Simulation summary

With MACE-MPA-0+D3(BJ) (machine-learned potential), we obtain for InGa3Sb3As in Pm a Hill shear modulus of 26.02 GPa, a polycrystalline Young's modulus (Hill) of 67.39 GPa, a frequency of the highest optical mode at Γ in the computed cell of 241.9 1/cm, an enthalpy of mixing ΔH_mix from the Pm end members InGa3Sb4 and InGa3As4 of -4.264 meV atom⁻¹, a Poisson's ratio (Hill) of 0.295 and an empirical Vickers hardness estimate of 3.928 GPa. Calculations on AlIn3S6 in No. 8 with PET-OMat-S+D3(BJ) (machine-learned potential) yield a K_0 of 22 GPa. Calculations on MgHg2Zn3Te6 in P3m1 with PET-OMAD-S+D3(BJ) (machine-learned potential) (remark: without LO-TO splitting) yield an ω_max(Γ) of 286 1/cm. With DFT-LDA, we obtain for PdAg in No. 187 a formation energy per atom of -0.05 eV atom⁻¹. Calculations on Ge3Si in Pmma (-3% biaxial strain in the (010) plane) with HSE06 hybrid DFT (remark: doubtful) yield a calculated E_g^dir of 0.568 eV. With DFT (PBEsol), we obtain for CrRh2 in No. 194 (+1% biaxial strain in the (11-20) plane) a cell volume per atom of 13.0 Å³/atom. Calculations on V6NbMo in Amm2 with MACE-MPA-0 (machine-learned potential) yield a lowest optical phonon frequency at Γ (imaginary shown as negative) of 160.7 1/cm. Calculations on BaCa2Sb2 in P-3m1 with DFT (PBEsol) yield an elastic tensor component C13 of 22.59 GPa, an elastic tensor component C33 of 39.44 GPa, an elastic tensor component C44 of 24.85 GPa, a Poisson's ratio (Hill) of 0.269, a polycrystalline P-wave velocity of 3.684 km s⁻¹ and a polycrystalline transverse sound velocity of 2.071 km s⁻¹. With r2SCAN meta-GGA, we obtain for Cd2Ag3 in No. 71 (-1.5% uniaxial strain along [001]) a maximum distance from Cd to its first-shell neighbors of 3.044 angstrom and a mean lateral strain ε_lat of 0.565 %. With DFT-LDA, we obtain for Hf2PTe2 in No. 166 (on the lattice of Hf2PSe2) a density of states N(E) averaged over approximately E_F ± 0.2 eV of 0.353 states/eV per atom. With WC, we obtain for BaSrPt in I4mm a density of states N(E) averaged over approximately E_F ± 0.2 eV of 0.631 states/eV per atom. Calculations on cubic PtBi2 with DFT-LDA yield a density of states N(E) averaged over approximately E_F ± 0.4 eV of 0.358 states/eV per atom.